1. Rh(CH2CHCH2)3 on NH/Rh(111) at a precoverage of 5.7 NH/nm², lateral cell area: 1.57 nm²: rev-vdW-DF2 Bader net charge Q_ads 0.00 e, work function change upon adsorption, ΔΦ -0.07 eV, largest harmonic frequency of the adsorbed species 3118 cm⁻¹
2. SiCl4 on fluorinated α-Al2O3(0001) with 15.3 bridging F/nm², intact molecule, surface coverage 0.73 nm^-2: r²SCAN+rVV10 sum of the net atomic Bader charges over the adsorbate 0.02 e, change in vacuum level on adsorption 0.01 eV